Computed values

Q: What does r²SCAN give for Zn replacing C in titanium carbide (No. 225) (remark: not checked against measurements)?
A: The solution energy of Zn relative to bulk Zn and diamond is 3.60 eV.

Q: What does PBEsol on r2SCAN geometries give for an Co atom inserted into amorphous Al₂O₃ (total charge -1, EF halfway between the band edges, sample mean over cells with the metal at each cell's lowest-energy site) (remark: not checked against measurements; a learned potential made the glass; the glass settled further in some cells)?
A: The solution energy relative to bulk Co is 4.75 eV and the dissolution energy with respect to a free Co atom is -1.07 eV.

Q: What does PBEsol on r2SCAN geometries give for a substitutional W impurity in tantalum (No. 229) (remark: not checked against measurements)?
A: The solution energy of W relative to bulk W is -0.17 eV.

Q: What does r²SCAN give for Fe on Si's site in TiSi2 (Fddd) (remark: not checked against measurements)?
A: The E_sol(Fe), μ_Fe = E_bulk(Fe), μ_Si = E_bulk(Si) is 1.49 eV.

Q: What does r2SCAN+rVV10 on r2SCAN geometries give for an Al atom inserted into amorphous La₂O₃ (total charge +3, EF halfway between the band edges, sample mean over cells with the metal at each cell's lowest-energy site) (remark: not checked against measurements; a learned potential made the glass; the glass settled further in some cells)?
A: The solution energy relative to bulk Al is -5.54 eV and the dissolution energy with respect to a free Al atom is -9.28 eV.

Task: estimate the r²SCAN result for Al on Zr's site in Zr (P63/mmc) (remark: not checked against measurements).
Answer: solution energy of Al relative to bulk Al -0.86 eV

Task: estimate the RPBE on rescaled r2SCAN geometries result for H at a vacancy trap on the Ta sublattice of ditantalum nitride (No. 162) (3 Ta and 1 N around the H atom, energy to form the vacancy counted, H₂ gas as the H source, removed Ta placed in a pure Ta reservoir) (remark: not checked against measurements).
Answer: E_sol (no ZPE) 1.96 eV and ZPE-corrected solution energy (ZPE from r2SCAN) 2.04 eV

Q: What does PBEsol on r2SCAN geometries give for Ni replacing Co in cobalt disilicide (No. 225) (Δμi ≤ 0 and vacancy E_f ≥ 0 as the only bounds on the rich limits, no limits from other compounds) (remark: not checked against measurements)?
A: The heat of solution of bulk nickel at the Co-rich limit is 0.00 eV and the heat of solution of bulk nickel at the Si-rich limit is -1.73 eV.

Q: What does r2SCAN+rVV10 give for one CH4 molecule in a-SiO₂ with OH:Si = 1:6 (Si₃₆O₇₅H₆ cell) (at the minimum-energy site of one simulation cell, centre 3 Å from the closest atom of the guest-free glass, closest contact H···O = 2.53 Å) (remark: not checked against measurements; the glass is a bond-switching model)?
A: The incorporation energy relative to the isolated gas species (negative if bound) is -0.29 eV and the zero-point energy correction to the solution energy is 0.06 eV.

Task: estimate the PBEsol on rescaled r2SCAN geometries result for an interstitial O atom in tantalum nitride (No. 189) (most favorable position, O surrounded by 4 Ta and 6 N atoms, with respect to O in gaseous O₂) (remark: not checked against measurements).
Answer: E_sol (no ZPE) -2.20 eV and ZPE-corrected solution energy (ZPE from r2SCAN) -2.13 eV

Task: estimate the RPBE on rescaled r2SCAN geometries result for Cl at a vacancy trap on the Al sublattice of nickel monoaluminide (No. 221) (Cl with 8 Ni and 5 Al neighbors, including Al vacancy formation, chemical potentials from gaseous Cl₂ for Cl and the pure element for Al) (remark: not checked against measurements).
Answer: E_sol (no ZPE) 3.93 eV and ZPE-corrected solution energy (ZPE from r2SCAN) 3.94 eV

Task: estimate the r2SCAN on r2SCAN+rVV10 geometries result for one Cl2 molecule in amorphous silicon oxycarbide with 9% C and no H (modelled as Si42C10O64) (at one cell's lowest site, centred 3.33 Å from the nearest atom of the undisturbed glass, closest contact Cl to O 2.76 Å) (remark: not checked against measurements; the glass is a bond-switching model; for the intact gas, which may also react with the glass).
Answer: incorporation energy relative to the isolated gas species (negative if bound) -0.24 eV

Q: What does r²SCAN give for an extra Ga atom in organosilicate glass (SiCOH) with one methyl group to three Si (charge +1, Fermi level at mid-gap, mean over cells' lowest sites) (remark: not checked against measurements; the glass is a bond-switching model)?
A: The solution energy relative to bulk Ga is 1.36 eV and the dissolution energy with respect to a free Ga atom is -1.48 eV.

Q: What does PBEsol on r2SCAN geometries give for interstitially incorporated Mo in H-containing amorphous SiOCN (11% H) (total charge +3, EF halfway between the band edges, sample mean over cells with the metal at each cell's lowest-energy site) (remark: not checked against measurements; the glass is a bond-switching model; the glass settled further in some cells)?
A: The solution energy relative to bulk Mo is 8.27 eV and the dissolution energy with respect to a free Mo atom is 1.16 eV.

Q: What does r²SCAN give for a substitutional Na impurity in molybdenum (No. 229) (remark: not checked against measurements)?
A: The solution energy of Na relative to bulk Na is 3.27 eV.

Task: estimate the r2SCAN+rVV10 on r2SCAN geometries result for one extra Mg atom in organosilicate glass (SiCOH) with a 1:1 methyl:Si ratio (total charge +1, EF halfway between the band edges, sample mean over cells with the metal at each cell's lowest-energy site) (remark: not checked against measurements; the glass is a bond-switching model).
Answer: solution energy relative to bulk Mg 0.85 eV and dissolution energy with respect to a free Mg atom -0.97 eV